{"formula": "NiGaSi₂O₆", "sg": "R3", "case": "R3 ordered phase, 46% dissimilar pairs", "xc": "RPA@r²SCAN", "remark": "doubtful: a label or description may not fit the structure that was computed", "energy difference ΔE with respect to the R3 arrangement having 100% dissimilar-atom pairs [meV atom⁻¹]": -84.85}
{"formula": "KYIn₂Cl₆", "sg": "R3", "case": "R3 ordered phase, 60% dissimilar pairs", "xc": "PET-MAD-S 1.6 (machine-learned potential)", "remark": "doubtful: a label or description may not fit the structure that was computed", "energy difference ΔE with respect to the R3 arrangement having 100% dissimilar-atom pairs [meV atom⁻¹]": 3.607}